Simulation summary

V_O + H near the interface of o-Hf0.5Zr0.5O2(100) on amorphous SiO2 (z = 1.9 Å into amorphous SiO2, with z = 0 at interface 1) was studied in r2SCAN (remark: one site in one model; one charge is only metastable; the passivant doesn't stay bonded at the defect; the same calculation in HSE06 missed its lab check), where its thermodynamic transition level (+1/0) with respect to the valence band maximum of orthorhombic Hf0.5Zr0.5O2 equals 4.82 eV.

Within HISS, a V_O–2H complex near the o-Hf0.5Zr0.5O2(100)/a-Al2O3 interface (z = 0.7 Å into amorphous Al2O3, with z = 0 at interface 1) (remark: one site in one model; a metastable level in HSE06; the passivant doesn't stay bonded at the defect; the same calculation in HSE06 missed its lab check) is found to have a thermodynamic transition level (+4/+3) with respect to the valence band maximum of orthorhombic Hf0.5Zr0.5O2 of 4.84 eV and a thermodynamic transition level (+3/+2) with respect to the valence band maximum of orthorhombic Hf0.5Zr0.5O2 of 1.58 eV.